Calculated properties

At the r2SCAN level, a (001)-oriented BaSnF6 surface (space group Fm-3m, No. 225) (9.1-Å-thick slab) shows an electron affinity of 2.99 eV.